DFT results

| crystal | space group | case | method | result |
|---|---|---|---|---|
| CuSbCl4 | C2/m, no. 12 | - | PBE+D3(BJ) | formation energy per atom -0.69 eV per atom |
| GaAl2Sb2As | P3m1, no. 156 | - | PET-OMat-S (machine-learned potential) | average volume per atom 28.2 Å3/atom |
| Co4GeTi | P-6m2, no. 187 | at 5 gigapascals | r²SCAN | calculated energy gap 0.00 eV |
| CuSn | Pm-3m, no. 221 | - | RPBE | electronic density of states near the Fermi level (within about 0.2 eV) 0.410 states/eV per atom; mean Fermi velocity ⟨vF⟩ 11.87 10⁵ m/s |
| YInN2 | P21/m, no. 11 | -1.5% (010) biaxial strain | r²SCAN | average volume per atom 13.5 Å3/atom |
| YAlB2N4 | P3m1, no. 156 | - | PBE+D3(BJ) | electronic density of states near the Fermi level (within about 0.2 eV) 0.383 states/eV per atom |
| Ge3SiO8 | P2, no. 3 | -2.25% (100) biaxial strain, out-of-plane dimension fixed | GGA-PBEsol | average distance from each atom to its closest neighbor 1.798 Å; min. Si–1NN distance 1.753 Å; longest Si–neighbour distance in the first coordination sphere 1.822 Å |
| Rb2MnV4O13 | I4mm, no. 107 | - | PBE+U | formation energy per atom -2.23 eV per atom |